- Ra2ZrS4 (radium zirconium sulfide) (space group I4/mmm): r2SCAN+rVV10 total magnetic moment per atom 0.00 μB/atom